am-InGaZnO4, O atom (bonded to 2 In and 2 Zn; 2.74 Å from the defect) at an O vacancy (charge 0; the missing O was bonded to 1 In and 2 Ga; nearest metals Ga at 1.6 Å, Ga at 1.8 Å, In at 2.3 Å, Zn at 2.9 Å and Zn at 3.0 Å); r2SCAN (remark: not checked against measurements; a learned potential made the glass; with the core hole its sign may differ); initial-state contribution to the O 1s binding energy shift from the average over O atoms in the defect-free film 0.34 eV; defect-induced initial-state shift in the O 1s binding energy of the same atom 0.25 eV
monoclinic hafnium dioxide in P2_1/c, As at the Hf position, charge 0, spin 1/2, about C1 symmetry, nucleus: Hf with 7 O at 2.03 to 2.24 Å, 3.69 Å from the atom with the most spin; r2SCAN on HSE06 geometries (remark: this charge is never the stable one; the isotropic part lacks core polarization); ¹⁷⁷Hf Fermi contact hyperfine interaction 11.8 MHz; ¹⁷⁷Hf anisotropic hyperfine parameter b (A∥ = a + 2b) 1.45 MHz